- CaLaY₁₄ intermetallic (Amm2): DFT (r2SCAN) main component V_zz of the EFG tensor at Ca 1.05 ×10²¹ V/m², asymmetry parameter of the electric field gradient at Ca 0.28, modulus of the calcium nuclear quadrupole coupling e²Qq/h 1.04 MHz, frequency of the uppermost Ca NQR line 0.220 MHz, main component V_zz of the EFG tensor at La 0.48 ×10²¹ V/m², asymmetry parameter of the electric field gradient at La 0.39